## MgCdZnO3 in P3m1, trigonal, (11-20) slab, thickness t = 7.8 Å
PBE results
mean distance to the nearest neighbour: 1.954 Å
distance between the film's outermost nuclei: 8.477 Å
shortest distance between two atoms: 1.769 Å

## TiNiCu in I4mm, tetragonal, (110) slab, thickness t = 4.3 Å
PBE results
density of states within about 0.2 eV of the Fermi level: 0.857 states/eV per atom